Calculated properties

[r2SCAN meta-GGA] HfSiO4 (hafnium silicate) in I4_1/amd, substitutional fluorine impurity at the oxygen site (FO), in its lowest form at each charge (remark: a doubtful state; not checked against measurements): (+1/−1) charge transition level above the VBM = 4.66 eV, ∂(ε(+1/-1) − E_VBM)/∂P = 12 meV/GPa, pressure coefficient of E_C − ε(+1/-1) = 13 meV/GPa
[r2SCAN meta-GGA] an extra Ru atom in amorphous Al2SiO5, mean over cells' lowest sites (remark: not checked against measurements; a learned potential made the glass): (+3/+2) charge transition level above the VBM = 0.64 eV, (+2/+1) charge transition level above the VBM = 1.70 eV, (+1/0) charge transition level above the VBM = 2.30 eV, (0/−1) charge transition level above the VBM = 3.46 eV
[DD-r²SCAN] β-Si3N4 in P63/m, Si on N's site, on the N site with 3 Si neighbours at a mean 1.73 Å, net spin 1 μB at charge 0 and 0 μB at charge -1, in a metastable form at charge -1 (remark: one charge is never the lowest (negative U)): (0/−1) charge transition level above the VBM = 4.85 eV, (0/−1) charge transition level below the CBM = 2.10 eV
[DD-PBE0 on r²SCAN geometries] excess Al atom in non-crystalline Y2O3, mean over cells' lowest sites (remark: not checked against measurements; a learned potential made the glass; charge or spin leaves the guest in some cells; a charge between them is left out, as it didn't stay on the guest): (+3/+1) charge transition level above the VBM = 4.57 eV
[HISS] AlN (aluminum nitride), substitutional cadmium impurity at the aluminum site (CdAl), net spin 2 μB at charge +1 and 1 μB at charge 0 (remark: this method missed its lab check): (+1/0) charge transition level above the VBM = 0.68 eV, (+1/0) charge transition level below the CBM = 5.94 eV
[r²SCAN with HSE06 band edges] anatase titanium dioxide, substitutional silver impurity at the titanium site (AgTi) (remark: less sure for a partly filled d or f shell; the host's gap is unsure): (+3/+1) charge transition level above the VBM = 0.56 eV, (+3/+1) charge transition level below the CBM = 3.07 eV, (+1/0) charge transition level above the VBM = 1.24 eV, (+1/0) charge transition level below the CBM = 2.40 eV, (0/−1) charge transition level above the VBM = 1.50 eV, (0/−1) charge transition level below the CBM = 2.14 eV
[DD-r²SCAN] α-quartz silica, oxygen monovacancy (VO), net spin 0 μB at charge 0 and 1 μB at charge -1 (remark: the same atoms are lower as another defect): (0/−1) charge transition level above the VBM = 9.59 eV, (0/−1) charge transition level below the CBM = 0.99 eV
[r²SCAN+rVV10 with spin–orbit coupling] S_Ge in free-standing puckered monolayer GeS (remark: the same atoms are lower as another defect; such values missed their lab check): (+1/0) charge transition level above the VBM = -0.12 eV, (+1/0) charge transition level below the CBM = 2.08 eV, (+1/0) charge transition level relative to the vacuum level = -5.46 eV
[DD-RSH-CAM] ordered Sc0.125Al0.875N in Cm, substitutional iron impurity at the scandium site (FeSc), an ordered alloy (remark: less sure for a partly filled d or f shell; this method missed its lab check): (+1/0) charge transition level above the VBM = 0.79 eV, (+1/0) charge transition level below the CBM = 5.22 eV, (0/−1) charge transition level above the VBM = 4.39 eV, (0/−1) charge transition level below the CBM = 1.62 eV
[DD-RSH-CAM] As2Se3 (arsenic triselenide) in C2/m, silicon at an interstitial site (Si_i) (remark: a lower state may be missing; this method missed its lab check): (+2/0) charge transition level above the VBM = 0.75 eV, (+2/0) charge transition level below the CBM = 0.18 eV
[DD-r²SCAN] monoclinic HfO2 in P21/c, W on Hf's site, in its lowest form at each charge (remark: not checked against measurements): (+2/+1) charge transition level above the VBM = 3.14 eV, ∂(ε(+2/+1) − E_VBM)/∂P = 9 meV/GPa, pressure coefficient of E_C − ε(+2/+1) = -1 meV/GPa
[DD-RSH-CAM] Ge4Se3S in P-1, As on S's site, an ordered alloy (remark: may be too deep; this method missed its lab check): (0/−1) charge transition level above the VBM = 0.18 eV, (0/−1) charge transition level below the CBM = 1.23 eV
[HSE06 hybrid DFT] 3R-molybdenum disulfide in R3m, substitutional iron impurity at the molybdenum site (FeMo) (remark: less sure for a partly filled d or f shell; a charge may not be stable; this method missed its lab check): (−1/−3) charge transition level above the VBM = 1.11 eV, (−1/−3) charge transition level below the CBM = 0.23 eV
[DD-RSH-CAM] YAl3N4 (yttrium aluminum nitride) in Cm, substitutional boron impurity at the aluminum site (BAl), an ordered alloy, on the 2a site with 4 N neighbours at a mean 1.92 Å: (+1/0) charge transition level above the VBM = 1.30 eV, (+1/0) charge transition level below the CBM = 2.97 eV, (0/−1) charge transition level above the VBM = 4.06 eV, (0/−1) charge transition level below the CBM = 0.21 eV
[HSE06 hybrid DFT] 4H-silicon carbide in P6_3mc, substitutional sulfur impurity at the silicon site (SSi), on the quasi-cubic site of Si, net spin 0 μB at charge 0 and 1 μB at charge -1, in a metastable form at charge 0: (0/−1) charge transition level above the VBM = 2.88 eV, (0/−1) charge transition level below the CBM = 0.26 eV
[HSE06 hybrid DFT] c-boron nitride, vacancy-carbon pair (VB–CN), in its lowest form at each charge (remark: not checked against measurements): (−1/−2) charge transition level above the VBM = 2.72 eV, ∂(ε(-1/-2) − E_VBM)/∂P = 4 meV/GPa, pressure coefficient of E_C − ε(-1/-2) = -1 meV/GPa
[r2SCAN meta-GGA] InGaZnO4 in P2/m, vacancy of Zn, with its cations ordered, net spin 0 μB at charge 0 and 1 μB at charge -1, in a metastable form at charge 0 (remark: one charge is never the lowest (negative U); may be a broken-symmetry spin state; this method missed its lab check): (0/−1) charge transition level above the VBM = 0.07 eV, (0/−1) charge transition level below the CBM = 1.72 eV
[r²SCAN with HSE06 band edges + a polaron self-interaction correction] ordered Ga0.125Al0.875N in Cm, substitutional hafnium impurity at the gallium site (HfGa), an ordered alloy (remark: spin-orbit coupling matters here, and is left out; less sure for a partly filled d or f shell; the host's gap may be too narrow; this method missed its lab check): (+1/0) charge transition level above the VBM = 4.58 eV, (+1/0) charge transition level below the CBM = 0.65 eV
[DD-RSH-CAM] monoclinic ZrO2 in P21/c, La on Zr's site (remark: less sure for a partly filled d or f shell; this method missed its lab check): (+1/−1) charge transition level above the VBM = 1.62 eV, (+1/−1) charge transition level below the CBM = 4.67 eV
[r2SCAN meta-GGA] GaAs (gallium arsenide), substitutional nickel impurity at the gallium site (NiGa), net spin 2 μB at charge -1 and 1 μB at charge -2 (remark: one charge would lose its carrier to a band; this method missed its lab check): (−1/−2) charge transition level above the VBM = 1.07 eV, (−1/−2) charge transition level below the CBM = -0.11 eV; vs experiment: GaAs (F-43m): defect level above the valence band 0.2 eV (for Ni, acceptor, Ni2+/Ni3+ level, Ga site, Hall effect and photoionization), defect level below the conduction band 0.4 eV (for Ni, 0 K, second acceptor level, substitutional, DLTS)
[G₀W₀@r²SCAN + r²SCAN relaxation energies] fluorite calcium fluoride, substitutional boron impurity at the calcium site (BCa) (remark: the host's gap may be too narrow; not converged with the cell's size; not checked against measurements): (−1/−2) charge transition level above the VBM = 10.06 eV
[PBEsol on r²SCAN geometries] excess Ni atom in non-crystalline SiO2, mean over cells' lowest sites (remark: not checked against measurements; a learned potential made the glass): (+2/+1) charge transition level above the VBM = 0.77 eV
[HSE06 hybrid DFT] beta-Ga2O3 in C2/m, vacancy of O, in its lowest form at each charge (remark: its two charges lie on unlike sites or axes; not checked against measurements): (+2/0) charge transition level above the VBM = 2.77 eV, ∂(ε(+2/0) − E_VBM)/∂P = -24 meV/GPa, pressure coefficient of E_C − ε(+2/0) = 70 meV/GPa
[DD-RSH-CAM] B-Ta2O5 in C2/c, C on O's site, on the 8f site with 2 Ta neighbours at a mean 1.92 Å (remark: an unsure finite-size correction): (+6/+4) charge transition level above the VBM = 3.58 eV, (+6/+4) charge transition level below the CBM = 2.07 eV